DFT results

According to DFT-r2SCAN, CsTlTe (P3m1) has a mean electronic dielectric constant ε∞ of 6.105 and a n∞ (orientational average) of 2.471.
According to DFT-PBEsol, Nb3Ru (Pm-3n, No. 223) has an enthalpy of formation of -0.21 eV atom⁻¹.
At the PET-OMat-S+D3(BJ) (machine-learned potential) level, Al2CS (I-42d, No. 122) shows an enthalpy of formation of -0.63 eV atom⁻¹.
According to DFT-r2SCAN, BaGeIn (C2/m, No. 12) has a mean atomic volume of 29.8 Å^3/atom.
At the DFT-HSE06 level, C3GeSi4 (P-43m, No. 215) (under biaxial strain of -0.5% in the (001) plane) shows a theoretical VBM–CBM gap of 0.00 eV.
At the PET-OMAD-S (machine-learned potential) level, molybdenum diarsenide (C2/m, No. 12) (remark: without LO-TO splitting) shows a top zone-centre optical mode of 295 cm⁻¹.
At the r2SCAN+D3(BJ) level, WMoS4 (P-6m2) (+3% biaxial strain in the (0001) plane) shows a theoretical minimum direct band gap of 1.263 eV. Experimentally, unstrained Mo0.5W0.5S2 (alloy, P63/mmc) has a smallest direct gap of 1.86 eV (300 K, A exciton transition energy, exciton binding not added).
At the DFT (LDA) level, Heusler Co2FeGa (remark: without LO-TO splitting) shows a top zone-centre optical mode of 273 cm⁻¹.
According to DFT-r2SCAN, P2ScTi2Zr (I4mm, No. 107) has an enthalpy of formation of -1.27 eV atom⁻¹.
At the DFT-r2SCAN level, TiV5 (P-3m1, No. 164) shows a DOS near EF (about ±0.2 eV) of 1.673 states/eV per atom, a direction-averaged Drude plasma frequency of 5.318 eV, a basal-plane Drude plasma energy ħω_p of 5.131 eV, an intraband plasma frequency ωp (E ∥ c) of 5.673 eV and a ρλ product along [001] of 4.890 10⁻¹⁶ Ω m².
According to DFT-PBEsol, PdAu2Zn2 (R-3m) (at 4.5 GPa) (remark: without LO-TO splitting) has a top zone-centre optical mode of 196 cm⁻¹.
According to PET-MAD-S 1.6 (machine-learned potential), Au4PdY (R3m, No. 160) has a mean atomic volume of 19.1 Å^3/atom.
According to optB88-vdW, CsHPd2 (Fd-3m, No. 227) has an enthalpy of formation of -0.31 eV atom⁻¹.
At the DFT-PBEsol level, InLiSSe (I212121, No. 24) shows an electron band mass of 0.24 m_e.
According to SOGGA11, W2RuCu (Cmmm) has an enthalpy of formation of 0.20 eV atom⁻¹.
According to DFT-PBEsol, CdIr2Sn2 (P-3m1, No. 164) ((0001) plane strained biaxially by +3%, remaining dimensions unchanged) has a theoretical VBM–CBM gap of 0.00 eV.
According to PET-MAD-S 1.6 (machine-learned potential), NaGaSe2 (I-42d) has a mean atomic volume of 26.5 Å^3/atom.
According to DFT-HSE06, CoSn4 (Ccce) (on the lattice of AuSn4) has a theoretical VBM–CBM gap of 0.00 eV.
At the PBEsol+D3(BJ) level, ceria (ceric oxide) ((111) plane strained biaxially by +1.5%, remaining dimensions unchanged) shows an energy difference ΔE with respect to the unstrained lattice of 7.373 meV/atom and a mean in-plane normal stress in the tension-positive convention of 6.124 GPa.
At the DFT (LDA) level, CaPtRuSi2 (I-4m2, No. 119) shows a frequency of the lowest Γ-point optical mode (negative values denote imaginary frequencies) of 148.2 cm⁻¹.
At the r2SCAN+D3(BJ) level, BrI3Sn (P21, No. 4) (at a pressure of 3 GPa) (remark: doubtful) shows a frequency of the lowest Γ-point optical mode (negative values denote imaginary frequencies) of 17.74 cm⁻¹.
According to DFT-r2SCAN, HfO6SbSc (P312, No. 149) has a frequency of the lowest Γ-point optical mode (negative values denote imaginary frequencies) of 71.33 cm⁻¹, a mean electronic dielectric constant ε∞ of 4.212, a n∞ (orientational average) of 2.052 and a birefringence n∥ − n⊥ relative to the optic axis of -0.156.
According to DFT-r2SCAN, antifluorite dimagnesium germanide (Fm-3m, No. 225) has a unit-cell parameter a of 6.355 Å, a ρ_calc of 3.138 g/cm3, an average distance from each atom to its closest neighbor of 2.752 Å and an average distance d_avg from Mg to the 4 nearest atoms of 2.752 Å. In the lab, it shows a = 6.39 Å and a density of 3.09 g/cm³ (cubic).
At the DFT-r2SCAN level, LaNiSi2 (R-3m, No. 166) shows a theoretical VBM–CBM gap of 0.00 eV.